r²SCAN ΔSCF predicts that an O atom (neighbours Ga at 1.89 Å (which has 5 O), Zn at 2.12 Å (5 O), In at 2.24 Å (6 O), In at 2.33 Å (6 O)) in amorphous In-Ga-Zn oxide (In:Ga:Zn = 2:3:1) (defect-free, quenched sample 3) (remark: not checked against measurements; a learned potential made the glass) has an O 1s BE shift vs. mean O BE of the defect-free film of -0.74 eV.
HSE06 ΔSCF on r²SCAN geometries gives an O atom (neighbours Ga at 1.86 Å (which has 5 O), Ga at 1.92 Å (5 O), In at 2.24 Å (5 O)) in amorphous indium gallium oxide with an atomic In:Ga ratio of 3:1 (non-defective cell, melt-quench realization 6) (remark: not checked against measurements; a learned potential made the glass) an O 1s BE shift vs. mean O BE of the defect-free film of 0.03 eV.
LAK ΔSCF on r²SCAN geometries predicts that an O atom (neighbours Ga at 1.84 Å (which has 4 O), Zn at 1.87 Å (4 O), In at 2.12 Å (5 O); 3.0 Å from the defect) at interstitial H (charge -1; as H on metal; nearest metals In at 1.8 Å, In at 2.8 Å, Zn at 2.9 Å, Ga at 3.2 Å and In at 3.2 Å) in amorphous multicomponent oxide with In, Ga and Zn cations in a mole ratio of 10:1:1 (remark: not checked against measurements; a learned potential made the glass; usually not the lowest form at this charge; includes a lasting rearrangement of the glass; without the cell's charged background, about 0.2 eV higher per unit of positive charge) has an O 1s BE shift vs. mean O BE of the defect-free film of -0.01 eV.
HSE06 ΔSCF on r²SCAN geometries predicts that an O atom (neighbours Ga at 1.83 Å (which has 5 O), Ga at 1.90 Å (4 O), Zn at 1.99 Å (4 O); 1.79 Å from the defect) at an O vacancy with one H 3.9 Å away (charge -1; as H on metal; the missing O was bonded to 2 Ga and 2 Zn; the metals nearest to the vacant site are Ga at 1.4 Å, Ga at 1.7 Å, Ga at 2.1 Å, Ga at 3.0 Å and Ga at 3.6 Å) in amorphous gallium zinc oxide with an atomic Ga:Zn ratio of 5:1 (remark: not checked against measurements; a learned potential made the glass; metals trap two of the electrons; without the cell's charged background, about 0.2 eV higher per unit of positive charge) has an O 1s BE shift vs. mean O BE of the defect-free film of -1.18 eV.
r²SCAN ΔSCF on HSE06 geometries predicts that an O atom (bonded to 1 O at 1.45 Å and 2 Zn at 2.15 to 2.17 Å; bonded to the added O; 5.4 Å into the amorphous InGaZnO4 from the interface) at interstitial O (charge 0; 5.3 Å into the amorphous InGaZnO4 from the interface) in a stack of amorphous Al2O3/amorphous InGaZnO4 heterostructure (remark: atoms' shifts narrowly missed their lab check; one small model of the interface; includes a wider rearrangement of the stack) has an O 1s BE shift (reference: mean peak position inside the amorphous InGaZnO4, defect absent) of 1.33 eV.
HSE06 ΔSCF gives an O atom (bonded to 4 Hf at 2.17 to 2.22 Å; 3.2 Å from the defect's centre; 2.6 Å into the monoclinic HfO2 from the interface) at an O vacancy (charge +1; spin moment 1 μB; 0.8 Å into the monoclinic HfO2 from the interface) in a stack of monoclinic HfO2(001)/amorphous SiO2 stack (remark: atoms' shifts narrowly missed their lab check; one small model of the interface; the mean of any spin-split line) an O 1s XPS peak shift on the binding-energy scale, measured from the mean position inside the defect-free monoclinic-phase HfO2 of 0.40 eV.
HSE06 ΔSCF on r²SCAN geometries predicts that an O atom (neighbours Zn at 1.92 Å (which has 4 O), In at 2.16 Å (6 O), In at 2.26 Å (5 O), In at 2.28 Å (6 O)) in amorphous indium zinc oxide with an atomic In:Zn ratio of 1:1 (non-defective cell, melt-quench realization 7) (remark: not checked against measurements; a learned potential made the glass) has an O 1s BE shift vs. mean O BE of the defect-free film of -0.11 eV.
LAK ΔSCF on r²SCAN geometries gives an O atom (neighbours Ga at 1.84 Å (which has 4 O), Ga at 1.88 Å (4 O), Zn at 2.00 Å (5 O)) in amorphous multicomponent oxide with In, Ga and Zn cations in a mole ratio of 3:2:1 (non-defective cell, melt-quench realization 8) (remark: not checked against measurements; a learned potential made the glass) an O 1s BE shift vs. mean O BE of the defect-free film of 0.28 eV.
HSE06 ΔSCF on r²SCAN geometries predicts that an O atom (neighbours Zn at 1.87 Å (which has 4 O), Zn at 1.90 Å (4 O), Zn at 1.92 Å (4 O); 3.44 Å from the defect) at an O vacancy holding one H (charge -1; as H on metal; the missing O was bonded to 3 In; nearest metals In at 1.8 Å, In at 2.0 Å, In at 3.0 Å, In at 3.5 Å and Zn at 3.5 Å) in amorphous indium zinc oxide with an atomic In:Zn ratio of 2:1 (remark: not checked against measurements; a learned potential made the glass; it may ionize in a larger cell; metals trap two of the electrons, and in HSE06 such forms are almost never as stable as charge +1; includes a lasting rearrangement of the glass; without the cell's charged background, about 0.2 eV higher per unit of positive charge) has an O 1s BE shift vs. mean O BE of the defect-free film of -0.63 eV.
r²SCAN ΔSCF predicts that an O atom (neighbours In at 2.14 Å (which has 5 O), In at 2.14 Å (6 O), In at 2.23 Å (6 O), In at 2.30 Å (6 O)) in amorphous In-Zn oxide (In:Zn = 5:1) (defect-free, quenched sample 6) (remark: not checked against measurements; a learned potential made the glass) has an O 1s BE shift vs. mean O BE of the defect-free film of -0.08 eV.
r²SCAN ΔSCF on HSE06 geometries gives an added O atom (bonded to 1 H at 0.96 Å and 1 Ga at 1.83 Å with an angle of 110°; 0.3 Å into the amorphous Al2O3 from the interface) at a Ga dangling bond (backed by two As and one O) with added OH (charge 0; 0.2 Å into the amorphous Al2O3 from the interface) in a stack of Al2O3 film on a cation-terminated (001) In0.5Ga0.5As substrate (remark: atoms' shifts narrowly missed their lab check; one small model of the interface; the alloy is an ordered stand-in) an O 1s BE shift (reference: mean peak position inside the amorphous Al2O3, defect absent) of -0.57 eV.
PBEsol ΔSCF on HSE06 geometries predicts that an O atom (bonded to 1 Si at 1.63 Å and 2 Zr at 2.17 to 2.33 Å; 4.8 Å from the defect's centre; 0.1 Å into the amorphous ZrO2 from the interface) at an O vacancy (charge +2; 2.8 Å into the amorphous ZrO2 from the interface) in a stack of amorphous ZrO2 on amorphous SiO2 (remark: atoms' shifts narrowly missed their lab check; one small model of the interface; includes a wider rearrangement of the stack; atoms move off their sites) has an O 1s CLS vs. the same atom with the defect absent of 0.99 eV, an initial-state term of ΔEB(O 1s) relative to the same atom in the defect-free model of 1.04 eV and a final-state relaxation contribution to the O 1s BE shift vs. the same atom with no defect of -0.05 eV.
PBEsol ΔSCF on HSE06 geometries predicts that an O atom (bonded to 3 Hf at 2.00 to 2.17 Å; 3.5 Å from the defect's centre; 2.9 Å into the amorphous HfO2 from the interface) at an O vacancy with added H (charge +3; 0.5 Å into the amorphous HfO2 from the interface) in a stack of HfO2 on Si(001) (remark: atoms' shifts narrowly missed their lab check; one small model of the interface; includes a wider rearrangement of the stack; atoms move off their sites; the passivant doesn't stay bonded at the defect) has an O 1s CLS vs. the same atom with the defect absent of 0.90 eV, an initial-state term of ΔEB(O 1s) relative to the same atom in the defect-free model of 0.83 eV and a final-state relaxation contribution to the O 1s BE shift vs. the same atom with no defect of 0.07 eV.
LAK ΔSCF on r²SCAN geometries gives an O atom (neighbours Ga at 1.85 Å (which has 4 O), Ga at 2.00 Å (6 O), Zn at 2.04 Å (4 O), Zn at 2.18 Å (3 O); 2.87 Å from the defect) at an O vacancy (charge 0; the missing O was bonded to 1 Ga and 2 Zn; nearest metals Zn at 1.4 Å, Ga at 1.7 Å, Zn at 1.9 Å, Ga at 3.1 Å and Ga at 3.4 Å) in amorphous Ga-Zn oxide (Ga:Zn = 1:1) (remark: not checked against measurements; a learned potential made the glass) an O 1s BE shift vs. mean O BE of the defect-free film of 0.13 eV.
PBEsol ΔSCF on r²SCAN+rVV10 geometries predicts that an O atom (in C5H8InO3; bonded to C and In; one of 2 alike) of the adsorbed product of the step O-In(acac)2* + H2O → O-In(OH)(acac)* + Hacac (earlier: In(acac)3 binds at O-H and loses acac as Hacac) on amorphous InGaZnO4 with a surface OH density of 6.9 nm⁻² (adsorption density 0.86 nm⁻²) (remark: not checked against measurements; one small patch, and a learned potential made the glass; the surface is metastable, as it has a lower form; the product may have lower forms) has a core-level O 1s binding-energy shift (relative to O bonded to C and In in gaseous In(acac)3) of -0.61 eV.
PBEsol ΔSCF on HSE06 geometries gives an O atom (bonded to 1 Si at 1.61 Å, 1 Hf at 2.17 Å and 1 Zr at 2.35 Å; 4.1 Å from the defect's centre; 0.1 Å into the amorphous SiO2 from the interface) at an O vacancy (charge +2; 3.0 Å into the orthorhombic Hf0.5Zr0.5O2 from the interface) in a stack of amorphous SiO2 with an orthorhombic Hf0.5Zr0.5O2(100) overlayer (remark: atoms' shifts narrowly missed their lab check; one small model of the interface; the alloy is an ordered stand-in) an O 1s CLS vs. the same atom with the defect absent of 1.23 eV, an initial-state term of ΔEB(O 1s) relative to the same atom in the defect-free model of 1.35 eV and a final-state relaxation contribution to the O 1s BE shift vs. the same atom with no defect of -0.12 eV.
r²SCAN ΔSCF predicts that an added O atom (bonded to 4 Ta at 2.04 to 2.10 Å; 3.3 Å into the electrode from the electrode's outer plane) at interstitial O (3.3 Å into the electrode from the electrode's outer plane) in a stack of amorphous SiO2 layer between (001)-oriented TaN electrodes with an additional 4.0 oxygen atoms per square nanometre (remark: atoms' shifts narrowly missed their lab check; one small model of the interface; includes a wider rearrangement of the stack; the shift's zero is unsure by a few tenths of an eV; includes this model's interface dipole) has an O 1s core-level shift (CLS) referenced to the average binding energy 3 to 5.5 Å from the metal in amorphous SiO2 with the defect absent of -1.31 eV.
PBEsol ΔSCF on HSE06 geometries predicts that an O atom (bonded to 2 Si at 1.63 to 1.65 Å with an angle of 137°; 2.5 Å from the defect's centre; at the Si0.75Ge0.25/SiO2 interface at the channel's lower face) at interstitial H (charge -1; 1.3 Å into the amorphous SiO2 from the Si0.75Ge0.25/SiO2 interface at the channel's lower face) in a stack of HfO2/SiO2 on Si0.75Ge0.25(001) strained to Si (remark: atoms' shifts narrowly missed their lab check; one small model of the interface; the alloy is an ordered stand-in) has an O 1s CLS vs. the same atom with the defect absent of -0.35 eV, an initial-state term of ΔEB(O 1s) relative to the same atom in the defect-free model of -0.31 eV and a final-state relaxation contribution to the O 1s BE shift vs. the same atom with no defect of -0.04 eV.
HSE06 ΔSCF on r²SCAN geometries predicts that an O atom (neighbours Ga at 1.79 Å (which has 4 O), Ga at 1.91 Å (5 O), In at 2.11 Å (5 O), In at 2.51 Å (6 O); 2.61 Å from the defect) at interstitial H (charge -1; as H on metal; nearest metals Ga at 1.6 Å, In at 2.5 Å, Ga at 2.7 Å, Ga at 2.8 Å and In at 3.5 Å) in amorphous indium gallium oxide with an atomic In:Ga ratio of 1:2 (remark: not checked against measurements; a learned potential made the glass; usually not the lowest form at this charge; includes a lasting rearrangement of the glass; without the cell's charged background, about 0.2 eV higher per unit of positive charge) has an O 1s BE shift vs. mean O BE of the defect-free film of 0.27 eV.
r²SCAN ΔSCF gives an O atom (neighbours Zn at 1.92 Å (which has 4 O), Ga at 1.94 Å (5 O), Zn at 1.96 Å (4 O), Zn at 2.09 Å (4 O)) in amorphous multicomponent oxide with In, Ga and Zn cations in a mole ratio of 1:3:6 (non-defective cell, melt-quench realization 7) (remark: not checked against measurements; a learned potential made the glass) an O 1s BE shift vs. mean O BE of the defect-free film of -0.54 eV.
PBEsol ΔSCF on HSE06 geometries gives an O atom (bonded to 3 Al at 1.76 to 1.84 Å; 4.5 Å from the defect's centre; 2.4 Å into the amorphous Al2O3 from the interface) at an O vacancy (charge +2; 4.3 Å into the amorphous Al2O3 from the interface) in a stack of Al2O3/Si(001) interface (remark: atoms' shifts narrowly missed their lab check; one small model of the interface; includes a wider rearrangement of the stack; an unsure alignment) an O 1s BE shift (reference: mean peak position inside the amorphous Al2O3, defect absent) of 0.47 eV, an initial-state contribution to the O 1s core-level shift relative to the mean line position inside defect-free amorphous Al2O3 of 0.64 eV and a core-hole relaxation contribution to the O 1s chemical shift vs. the defect-free a-Al2O3 interior average of -0.17 eV.
LAK ΔSCF on r²SCAN geometries predicts that a hydroxyl's O at interstitial H (charge -1; with two electrons trapped on metals) in amorphous indium gallium oxide with an atomic In:Ga ratio of 1:1 (remark: a learned potential made the glass; without the cell's charged background, about 0.2 eV higher per unit of positive charge; some sites may ionize in a larger cell; some sites aren't minima in HSE06; most sites include a lasting rearrangement of the glass; most sites are probably less stable than at charge +1) has an O 1s BE shift vs. the defect-free film's O mean (average of 32 sites) of 1.12 eV, a lowest O 1s core-level shift among 32 sites, relative to the mean O 1s binding energy of the defect-free film of 0.25 eV, an O 1s core-level binding energy shift relative to the O average in the defect-free film (maximum over 32 sites) of 2.34 eV, an O 1s BE shift vs. the defect-free film's O mean (average of the 3 sites with 2 Ga as bonded neighbors) of 1.41 eV, a ΔBE(O 1s) vs. the defect-free film's O mean, avg. of the 9 sites bonded to 2 In + 1 Ga of 1.27 eV and an O 1s BE shift vs. the defect-free film's O mean (average of the 7 sites with 3 In as bonded neighbors) of 1.14 eV.
HSE06 ΔSCF on HSE06+D3(BJ) geometries predicts that an O atom (bonded to 1 H at 0.96 Å and 2 Hf at 2.10 to 2.16 Å; bonded to the added H; 1.1 Å into the amorphous HfO2 from the interface) at Cl on S's site with added H (charge 0; spin moment 2 μB; 0.5 Å into the monolayer MoS2 from the interface) in a stack of amorphous HfO2 on monolayer MoS2 (remark: atoms' shifts narrowly missed their lab check; one small model of the interface; the mean of any spin-split line) has an O 1s CLS vs. the same atom with the defect absent of 2.72 eV.
PBEsol ΔSCF on HSE06 geometries gives an O atom (bonded to 1 H at 1.05 Å and 2 Al at 1.77 to 1.81 Å; bonded to the added H; 0.6 Å into the amorphous Al2O3 from the interface) at an O vacancy with added H (charge +3; 0.6 Å into the amorphous Al2O3 from the interface) in a stack of amorphous Al2O3 on amorphous SiO2 (remark: atoms' shifts narrowly missed their lab check; one small model of the interface; includes a wider rearrangement of the stack; atoms move off their sites; the passivant doesn't stay bonded at the defect) an O 1s CLS vs. the same atom with the defect absent of 4.05 eV, an initial-state term of ΔEB(O 1s) relative to the same atom in the defect-free model of 3.92 eV and a final-state relaxation contribution to the O 1s BE shift vs. the same atom with no defect of 0.13 eV.
r²SCAN ΔSCF on HSE06 geometries gives an O atom (bonded to 2 Si at 1.63 to 1.64 Å with an angle of 150°; 0.0 Å from the defect's centre; 4.2 Å into the amorphous SiO2 from the interface) at an O dangling bond (backed by one Si) (charge 0; spin moment 1 μB; 4.2 Å into the amorphous SiO2 from the interface) in a stack of SiO2/Si(111) interface (remark: atoms' shifts narrowly missed their lab check; one small model of the interface; the mean of any spin-split line; atoms move off their sites; the defect has rebonded away from its first site) an O 1s CLS vs. the same atom with the defect absent of -0.52 eV.
r²SCAN ΔSCF on HSE06 geometries predicts that an O atom (bonded to 1 H at 0.98 Å, 1 Zr at 2.25 Å and 2 Hf at 2.27 Å; bonded to the added H; 4.4 Å into the amorphous Hf0.5Zr0.5O2 from the SiO2/Hf0.5Zr0.5O2 interface nearest the channel's upper face) at interstitial H (charge +1; 4.9 Å into the amorphous Hf0.5Zr0.5O2 from the SiO2/Hf0.5Zr0.5O2 interface nearest the channel's upper face) in a stack of Hf0.5Zr0.5O2/SiO2/Si(001) (remark: atoms' shifts narrowly missed their lab check; one small model of the interface; a final state kept from drawing electrons into an empty level; includes this model's interface dipole) has an O 1s core-electron binding energy (CEBE) minus its mean inside the amorphous SiO2 on the channel's top face without the defect of 0.43 eV.
r²SCAN ΔSCF on r²SCAN+rVV10 geometries gives an O atom (bonded to Mo) of intact adsorbed MoO2Cl2 on clean Pd(111) surface (adsorption density 0.95 nm⁻²) (remark: not checked against measurements; at best metastable, as a reacted form is lower) an O 1s binding energy shift relative to O bonded to Mo in gas-phase MoO2Cl2 (work function of the adsorbate-free surface added) of -3.79 eV, an O 1s BE shift, initial-state part (adsorbate-free surface WF added, reference: O bonded to Mo in gas-phase MoO2Cl2) of -0.76 eV and an electronic relaxation part of the work-function-corrected oxygen 1s XPS shift vs. O attached to Mo in MoO2Cl2 vapour (Φ of the adsorbate-free surface added) of -3.03 eV.
r²SCAN ΔSCF on r²SCAN+rVV10 geometries predicts that an O atom (in GaHO; bonded to H and Ga, and to Hf of the surface) of the adsorbed product of the step O-H* + O-Ga(OH)2* → (O)2Ga(OH)* + H2O (earlier: GaMe3 binds at O-H and loses Me as CH4, then H2O replaces the grafted group's Me with OH, releasing CH4 (twice)) on hydroxyl-covered monoclinic HfO2(-111) with OH densities of 2.3 nm⁻² (terminal) and 2.3 nm⁻² (bridging) (adsorption density 0.76 nm⁻²) (remark: not checked against measurements; the product may have lower forms) has a ΔBE(O 1s) vs. gas-phase H2O (reference O bonded to 2 H) of -2.55 eV, a ΔBE_initial(O 1s) vs. O bonded to 2 H in H2O(g) of 0.70 eV and a final-state contribution to the O 1s core-level shift relative to O bonded to 2 H in gas-phase H2O of -3.25 eV.
r²SCAN ΔSCF gives Hf on La's site next to a vacancy of O in hexagonal La2O3 (P-3m1) (charge +1, on the O site with 6 La at 2.73 Å, atom: O with 1 Hf at 2.20 Å, 4 La at 2.67 to 2.79 Å and 2 O at 2.75 to 2.78 Å, 2.2 Å from the defect) (remark: such values missed their lab check) an oxygen 1s core-electron binding energy minus its value at the same site in the defect-free lattice of 0.28 eV, an O 1s core-level binding energy shift relative to the average over O sites in the perfect crystal of 0.01 eV, an initial-state term of ΔEB(O 1s) (defective minus perfect crystal, same site) of 0.25 eV and a final-state term of the O 1s CLS (referenced to the equivalent site in the defect-free bulk) of 0.03 eV.
HSE06 ΔSCF on r²SCAN+rVV10 geometries predicts that an O atom (in C5MoO5; bonded to C, and to Si of the surface; O-C 1.35 Å, O-surface Si 1.66 Å) of reacted Mo(CO)6 (split into C5MoO5 (on N and Si) and CO (on N and Si)) on bare β-Si3N4(0001) (coverage 0.67 per nm²) (remark: not checked against measurements; the surface is metastable, as it has a lower form; other products may be lower) has a ΔEB(O 1s) vs. O bonded to C in gas-phase molybdenum hexacarbonyl of -1.60 eV.
PBEsol ΔSCF on r²SCAN+rVV10 geometries predicts that an O atom (in C4H12O4Ti; bonded to C and Ti, and to Si of the surface) of reacted Ti(OMe)4 (turned into C4H13O5Ti (with OH from the slab, on Si)) on Si(100)-(2×1) with one OH and one H coadsorbed on each dimer in a non-alternating arrangement along the row (adsorption density 0.85 nm⁻²) (remark: not checked against measurements; the surface is metastable, as it has a lower form; other products may be lower) has a core-level O 1s binding-energy shift (relative to O bonded to C and Ti in gaseous Ti(OMe)4) of 0.04 eV.
r²SCAN ΔSCF gives an O atom (bonded to 1 Hf at 1.98 Å and 1 Zr at 1.99 Å with an angle of 153°; 2.8 Å from the defect's centre; 4.2 Å into the orthorhombic Hf0.5Zr0.5O2 from the electrode's outer plane that the polarization points away from) at N on O's site (1.8 Å into the orthorhombic Hf0.5Zr0.5O2 from the electrode's outer plane that the polarization points away from) in a stack of orthorhombic Hf0.5Zr0.5O2 between W(001) electrodes (remark: atoms' shifts narrowly missed their lab check; one small model of the interface) an O 1s CLS vs. the same atom with the defect absent of 0.32 eV.